Simulation summary

a-SiO2 with a surface OH coverage of 4.1 per nm², reaction O-H* + TiCl4 → O-TiCl3* + HCl at a full inhibitor layer of acetic acid (bound by AcOH + OH* → C2H3O2* + H2O; 3.4 per nm²), 1.45 nm² cell, gas at 10 Pa by transition-state theory on optB88-vdW//r2SCAN+rVV10 (remark: not checked against measurements; one patch of a glass that a learned potential made; the slab has a lower form; with estimated vibrations) → Arrhenius activation energy Ea with the adsorbed state as initial state, T = 250 °C 1.41 eV, log10 k_fwd (k_fwd in s⁻¹, adsorbed reactant) at 250 °C -0.5, log10 of the reverse rate constant in s⁻¹ at 250 °C 6.9, log10 of the reactive uptake coefficient at 250 °C -9.8